Calculated properties

vanadium monosulfide [P6̄m2, no. 187]; LDA; density of states within about 0.4 eV of the Fermi energy 0.714 states/eV per atom
MoIrO₆ [P4/mnc, no. 128]; HISS; density of states within about 0.4 eV of the Fermi energy 0.343 states/eV per atom
Ag₄SSe [P4mm, no. 99], Zn atom occupying an Ag lattice site, 1 in 16; BEEF-vdW; substitution energy 0.64 eV
KRb₃CdP₂ [R3m, no. 160]; r2SCAN; electron effective mass 0.28 mₑ